Simulation summary

Calculations on ordered SnS$_{1.5}$Te$_{0.25}$Se$_{0.25}$ (Cm, No. 8) with r2SCAN+D3(BJ) yield a theoretical density of 4.784 g/cm³, a mean nearest-neighbor separation of 2.592 Å, a unit-cell parameter a of 16.25 Å, a lattice constant b of 3.746 Å, a lattice constant c of 12.83 Å and a β (conventional cell) of 129.0 °. Calculations on Co$_4$NbSc (F$\bar{4}$3m, No. 216) (-1% (110) biaxial strain) with r2SCAN meta-GGA yield a theoretical density of 8.287 g/cm³, a mean nearest-neighbor separation of 2.479 Å, a minimum distance from Nb to its nearest neighbors of 2.748 Å, a longest center-to-vertex distance in the Nb coordination polyhedron of 2.908 Å and a relative change in the (110) interplanar spacing of 0.801 %. Calculations on Ir$_7$Ru (Fm$\bar{3}$m, No. 225) with r2SCAN meta-GGA yield a theoretical density of 21.27 g/cm³, a mean nearest-neighbor separation of 2.713 Å, a unit-cell parameter a of 7.673 Å and an average of the 12 shortest interatomic distances from the Ru site of 2.713 Å. With r2SCAN+D3(BJ), we obtain for Hf$_2$H$_4$SeS$_3$ (Cm, No. 8) a theoretical density of 4.535 g/cm³, a mean nearest-neighbor separation of 1.833 Å, a unit-cell parameter a of 17.96 Å, a lattice constant b of 3.665 Å, a lattice constant c of 6.339 Å and a β (conventional cell) of 109.8 °.